First-principles data

| Crystal | Symmetry | Method | Remark | Energy of mixing from SrTiO3 and SrZrO3 in the Pm-3m structure [meV/atom] |
|---|---|---|---|---|
| Sr$_2$ZrTiO$_6$ | Fm$\bar{3}$m | SevenNet-l3i5 (machine-learned potential) | doubtful: the cell and its end members may not have kept one structure | 0.138 |